Ge<sub>2</sub>LaNi<sub>2</sub>Zr (P-3m1); GGA-PBEsol; DOS near E<sub>F</sub> (about ±0.2 eV): 0.593 states/eV per atom; G<sub>VRH</sub>: 61.55 GPa; Hill-averaged Young's modulus: 157.5 GPa; elastic constant C<sub>11</sub>: 227.9 GPa; elastic constant C<sub>12</sub>: 81.11 GPa; elastic constant C<sub>13</sub>: 77.21 GPa
AsGa<sub>2</sub>In<sub>2</sub>P<sub>3</sub> (Cmm2), lattice parameters set to In<sub>2</sub>Ga<sub>2</sub>P<sub>3</sub>Sb values; HSE06; calculated band gap E<sub>g</sub>: 1.07 eV
Pd<sub>3</sub>SeTe (R3); GGA-PBEsol; DOS near E<sub>F</sub> (about ±0.4 eV): 0.360 states/eV per atom; maximum zone-centre vibrational frequency of the computational cell: 213.4 1/cm; ΔE<sub>mix</sub> vs. R32 Pd<sub>3</sub>Te<sub>2</sub> and R32 Pd<sub>3</sub>Se<sub>2</sub>: -1.322 meV per atom
Ba<sub>3</sub>MoS<sub>6</sub> (C2/m); MGGAC (remark: doubtful); electron band mass: 0.49 m_0
MgHfPd2 (Fm-3m), +3% biaxial strain in the (111) plane; r²SCAN; unit-cell parameter a: 6.553 angstrom; crystallographic density D<sub>x</sub>: 9.831 g/cm³; average distance from each atom to its closest neighbor: 2.724 angstrom; shortest center-to-vertex distance in the Mg coordination polyhedron: 2.716 angstrom; longest Mg bond length in the first coordination shell: 2.877 angstrom; perpendicular strain ε<sub>⊥</sub> along the (111) normal: -2.569 %
Cu<sub>3</sub>S<sub>2</sub>Sn<sub>2</sub> (R-3m); GGA-PBEsol; elastic constant C<sub>33</sub>: 149.9 GPa; elastic constant C<sub>44</sub>: 19.42 GPa; ν (Hill average): 0.330; longitudinal wave velocity of the polycrystalline aggregate: 3.768 km/s; isotropic aggregate V<sub>S</sub>: 1.897 km/s; θ<sub>D</sub> from elastic constants: 245.6 K
Au<sub>4</sub>TiZn<sub>3</sub> (P4/mmm); HSE06 (remark: doubtful: it includes the strain energy of another functional's geometry); E<sub>f</sub>: -0.28 eV/atom
Ir<sub>2</sub>LiZr (P4/mmm), lattice parameters set to ZrIr<sub>2</sub>Zn values; vdW-DF2 (remark: doubtful); average band velocity magnitude at E<sub>F</sub>: 4.084 10⁵ m/s
alpha-Bi2SeO5 (Aem2), +4.5% biaxial strain in the (001) plane, other dimensions held; HSE06+D3(BJ); calculated band gap E<sub>g</sub>: 4.14 eV
Ag<sub>2</sub>HfO<sub>6</sub>W (R-3), lattice parameters set to Na<sub>2</sub>HfWO<sub>6</sub> values; TPSSh; calculated minimum vertical band gap: 2.458 eV
NaBaTi2O6 (P4/mmm); GGA-PBEsol; volume: 12.0 Å^3/atom
MgO<sub>2</sub>Sr (P4/nmm); DD-PBE0; calculated band gap E<sub>g</sub>: 6.01 eV
Br<sub>6</sub>Cu<sub>2</sub>Mo (R-3), +1.2% (0001) biaxial strain; HSE06+D3(BJ); volume: 24.9 Å^3/atom
CaMg2P2O8 (R-3); B3LYP; calculated band gap E<sub>g</sub>: 7.74 eV
Fe<sub>2</sub>Nb (I4/mmm); PET-OMat-S (machine-learned potential); G<sub>VRH</sub>: 56.73 GPa; Hill-averaged Young's modulus: 152.9 GPa; ν (Hill average): 0.348; longitudinal wave velocity of the polycrystalline aggregate: 5.429 km/s; isotropic aggregate V<sub>S</sub>: 2.623 km/s; θ<sub>D</sub> from elastic constants: 366.5 K
Al<sub>2</sub>CuPt<sub>3</sub> (P3m1), +2.4% (0001) biaxial strain; r²SCAN; volume: 15.1 Å^3/atom
MgNiIn (I4mm); GGA-PBEsol; elastic constant C<sub>13</sub>: 69.83 GPa; elastic constant C<sub>33</sub>: 75.05 GPa; elastic constant C<sub>44</sub>: 67.77 GPa; intraband plasma frequency ω<sub>p</sub> (isotropic average): 5.444 eV; Drude ħω_p (ab-plane component): 5.902 eV; free-carrier plasma energy in the c direction: 4.387 eV
Cd7Se5Te2 (R3m); PET-OMat-S+D3(BJ) (machine-learned potential); elastic constant C<sub>44</sub>: 10.74 GPa; ν (Hill average): 0.373; longitudinal wave velocity of the polycrystalline aggregate: 3.367 km/s; isotropic aggregate V<sub>S</sub>: 1.515 km/s; θ<sub>D</sub> from elastic constants: 163.1 K
Ca6SnSe2S6 (Fm-3m); mBEEF; electron band mass: 0.43 m_0
B2NP (P-4m2); vdW-DF3-opt2; isotropic aggregate V<sub>S</sub>: 8.070 km/s; θ<sub>D</sub> from elastic constants: 1286 K
AsGaIn<sub>4</sub>N<sub>4</sub> (Cm); r²SCAN; DOS near E<sub>F</sub> (about ±0.4 eV): 0.075 states/eV per atom; maximum zone-centre vibrational frequency of the computational cell: 599.4 1/cm; ΔE<sub>mix</sub> vs. Imm2 GaIn<sub>4</sub>N<sub>5</sub> and Imm2 GaIn<sub>4</sub>As<sub>5</sub>: 111.6 meV per atom
orthorhombic zinc tin nitride (Pna2<sub>1</sub>); HSE06; maximum zone-centre vibrational frequency of the computational cell: 690.4 1/cm
I<sub>6</sub>In<sub>2</sub>RbY (R3); SevenNet-0 (machine-learned potential); G<sub>VRH</sub>: 1.80 GPa; Hill-averaged Young's modulus: 5.10 GPa; elastic constant C<sub>11</sub>: 15.45 GPa; elastic constant C<sub>12</sub>: 12.65 GPa; elastic constant C<sub>13</sub>: 8.46 GPa; elastic constant C<sub>33</sub>: 8.92 GPa
Pt<sub>2</sub>Ta<sub>5</sub> (I4/mmm); r²SCAN (remark: without LO-TO splitting); highest phonon wavenumber at q = 0 (without LO–TO splitting): 176 1/cm